We ran MACE-MPA-0 (machine-learned potential) on a neutral Ga-on-As antisite defect (site 1 of 6) in GaIn6PAs6 (R3m) (42 atoms per supercell, pure elements as reference) and found that its E_form is 1.08 eV.